We ran r²SCAN on LaB5C (P4mm) and found that its magnetic moment per atom is 0.00 μ_B/atom.
We ran r2SCAN+rVV10 on the (100) surface of CuMgInTe3 (Cm) (remark: may be polar) and found that its specific surface energy is 0.52 J m-2.
We ran r²SCAN on SrCu9Si4 (I4/mcm) and found that its hydrogen adsorption energy minus sulfur adsorption energy with the r2SCAN meta-GGA functional is 1.35 eV.
We ran r²SCAN on In2Rb3Sb3 (Cmcm, orthorhombic) and found that its formation energy from the elements is -0.51 eV/atom.